Simulation summary

MoSi2 (moly disilicide) (space group Fddd, No. 70)
functional: r2SCAN
formation enthalpy: -0.38 eV atom⁻¹
measured: MoSi2 (tetragonal, I4/mmm): formation enthalpy = -131.8 kJ/mol (298 K)

scandium hafnium tungsten nitride (Sc12Hf11WN24) (space group P-3m1, No. 164)
functional: r2SCAN
formation enthalpy: -2.03 eV atom⁻¹

hafnium tin nitride (Hf3Sn2N2) (space group P-3m1, No. 164)
functional: r2SCAN
formation enthalpy: -1.03 eV atom⁻¹

magnesium cadmium zinc selenide (MgCd2ZnSe4) (space group I-4, No. 82)
functional: r2SCAN
formation enthalpy: -0.96 eV atom⁻¹

Lu6V36C35 (space group C2/m)
functional: r2SCAN
formation enthalpy: -0.56 eV atom⁻¹

trigonal iridium ditelluride
functional: r2SCAN+rVV10
formation enthalpy: -0.30 eV atom⁻¹

NbPo2 (space group P63/mmc)
functional: r2SCAN+rVV10
formation enthalpy: -0.23 eV atom⁻¹

KTh2Ga2Ge2N2 (space group P-3m1, No. 164)
functional: r2SCAN+rVV10
formation enthalpy: -0.97 eV atom⁻¹